1. ordered BeSe0.5S0.5 in I-42d, V(S) center: HSE06 (remark: further charges may be stable) charge-state transition level (2+/0) referenced to the VBM 1.94 eV, charge-state transition level (2+/0) under the CBM 1.76 eV
2. Sr3Pt2In2 in Pbcm, V(Pt)× center, Pt-rich: r2SCAN defect formation energy without geometry optimisation 2.23 eV, total magnetic moment change ΔM 0.0 μ_B